crystal & symmetry & case & method & remark & result & observed \\
\hline
Ni1 Pd5 Te6 & P-3m1, trigonal & - & LDA & - & density of states within about 0.4 eV of the Fermi level 0.583 states/eV per atom & - \\
Al2 As2 Ga1 P1 & Cm, monoclinic & neutral point defect v_Al (next to 2 As and 2 P), 36-atom host supercell, chemical potentials taken from the elemental phases & LDA & doubtful: it includes the strain energy of another functional's geometry & defect formation energy 4.69 eV & - \\
Mo2 S1 Se7 Ta2 & P3m1, trigonal & neutral point defect v_Mo (site 1 of 2), cell size N_atoms = 36 & PBEsol & - & density of states within about 0.4 eV of the Fermi level 0.620 states/eV per atom & - \\
CaBe2Ge2-type ThNi2P2 & - & - & MACE-MPA-0 (machine-learned potential) & - & energy of formation -1.03 eV/atom & - \\
WSiC2 & R3m & Al substituting for Si, 1 in 7 & optB88-vdW & - & density of states within about 0.4 eV of the Fermi level 0.374 states/eV per atom & - \\
Cd1 Ge1 N2 & P3m1, trigonal & - & PBEsol & - & elastic constant C33 318.5 GPa; elastic constant C44 40.97 GPa & - \\
Hf1 Se4 Sn1 & Imma, orthorhombic & - & PET-OMAD-S (machine-learned potential) & - & volume 25.6 Å³/atom & - \\
Mg2 N4 Si1 Sn1 & Pc, monoclinic & - & PBE & - & mean electron mass 0.26 m_e & - \\
osbornite (TiN) & - & (110)-oriented surface, 9.0 Å slab & LDA & - & calculated band gap 0.00 eV & bulk TiN (rock-salt (B1), Fm-3m): band gap = 0 eV (a metal, no gap) \\
In2S3 & R-3c & (0001) surface, 11.7 Å film & PBEsol & - & mean distance to the nearest neighbour 2.556 Å; distance between the film's outermost nuclei 9.021 Å; shortest distance between two atoms 2.488 Å & - \\
Cd1 Cl2 & R-3m, rhombohedral & 2D sheet, N = 4 layers & PBE+D4 & - & electron affinity 4.50 eV & - \\
Bi1 In1 Li1 Sb7 Te14 & Pm, monoclinic & - & PBE+D3(BJ) & - & calculated band gap 0.00 eV & - \\